Calculated properties

| crystal | case | functional | remark | result |
|---|---|---|---|---|
| aqueous cleavage of the Si-Si bond of SiH(OSiH3)(SiH3)-SiH3 (a cluster model of silicon's native oxide) by water (helped by NH3) | 3 further explicit waters, etchant at 1 mol/L, associative path | B3LYP-D4/C-PCM | this method missed its lab check | ΔG at 25 °C from the lower to the upper of the two points defining the ωB97M-V barrier 78.6 kJ mol⁻¹ |
| the aqueous cleavage of the Si-H bond of Si(SiH3)3-H (a cluster model of silicon) by water | no further explicit waters, etchant at 1 mol/L, direct path with no adduct | PBE0-D3(BJ)/SMD//B3LYP-D4 | this method missed its lab check | effective activation Gibbs energy at 25 °C (maximum rise above the lowest preceding minimum, reactants included) 182.5 kJ mol⁻¹; lg(k/s⁻¹) per bond from Eyring theory in pure H2O at 25 °C -19.2 |